Computed values

compound & space group & method & E(trivalent) − E(divalent) [eV per ion] & divalent-to-trivalent volume collapse [%] \\
\hline
Eu$_2$Pd$_5$AuH & Amm2, orthorhombic & r2SCAN+U & -0.09 & 3.7 \\
EuNBr & C2/m, monoclinic & r2SCAN+U & 0.37 & 10.1 \\
Yb$_3$Ni$_2$Si$_2$ & R$\bar{3}$m, rhombohedral & r2SCAN+U & 0.10 & 10.8 \\
CaEuO$_2$ & R$\bar{3}$m, rhombohedral & r2SCAN+U & 1.02 & 6.3 \\
Yb2NiPb & Amm2 & r2SCAN+U & 0.28 & 10.1 \\
Eu$_2$RhIr & Fm$\bar{3}$m, cubic & r2SCAN+U & -0.41 & 4.4 \\
Li$_2$NdTe$_2$ & P$\bar{3}$m1, trigonal & r2SCAN+U & -0.16 & 8.8 \\
Yb2SnS4 & Cmmm & r2SCAN+U & 0.44 & 7.2 \\